Calculated properties

r²SCAN run on C4Nb3Sc [Cmmm] finished: magnetic moment per atom = 0.00 Bohr magnetons per atom
r²SCAN run on BCuIr(010) slab [Fdd2] finished: work function φ = 5.25 eV
HSE06 run on BiO3Sr [P21/c] finished: computed minimum direct energy gap = 2.03 eV, computed band gap including spin-orbit coupling = 1.07 eV
r²SCAN run on Zr2SiN [P63/mmc] finished: bulk modulus B = 171 GPa
r²SCAN run on In3Sn [C2/m] finished: cell volume per atom = 26.6 A^3/atom
HSE06 run on scheelite-type DyNaO8W2 [I-4] (remark: 4f levels left out) finished: computed minimum direct energy gap = 5.42 eV, computed band gap including spin-orbit coupling = 5.32 eV
r2SCAN+rVV10 run on Co2ZrAl [Fm-3m] finished: crystallographic density D_x = 7.04 g/cc, signed distance to the hull of all other phases (positive above) = -86 meV atom⁻¹, atomization energy per atom = 5.44 eV atom⁻¹, Fermi-level density of states = 0.24 per eV per atom
band alignment in G0W0 (on r2SCAN's bands) run on Ga4K2O7(10-10) slab [P-31m] finished: depth of the G0W0 conduction band minimum below the vacuum level at the most stable surface = 1.07 eV
r2SCAN+rVV10 run on Rb2TiO3 [Cmcm], (101) surface finished: surface energy γ = 0.63 J m⁻²
r²SCAN run on Fe3Ir8(111) slab [C2/m] finished: work function φ = 4.63 eV
RPBE run on Te4Zr5(110) slab [I4/m] finished: RPBE-calculated hydrogen adsorption energy ΔE_H* = -0.41 eV
HSE06 run on Cu2MgSnSe4 [I-4] finished: cell volume per atom = 24.3 A^3/atom
r2SCAN+rVV10 run on BaGa2Se4 [Fddd] finished: bulk modulus B = 36 GPa
PBEsol, at the ground state's structure run on gamma-O7Si2Y2 [P21/c] finished: estimated energy separation from the Ce³⁺ 5d state to the conduction band minimum = 0.47 eV
r²SCAN run on Sr23SnNb4O32 [Cm], no spin finished: crystallographic density D_x = 4.77 g/cc, atomization energy per atom = 5.63 eV atom⁻¹
r²SCAN run on GaNi6Zn5 [P2/m] finished: magnetic moment per atom = 0.00 Bohr magnetons per atom